Simulation summary

According to PBEsol, CsNaSeF6 in P312, #149 (under biaxial strain of +2% in the (0001) plane) has a V/N of 20.6 Å³/atom. According to r2SCAN+rVV10, NaAl2S3I in Cm, #8 has a V/N of 26.0 Å³/atom.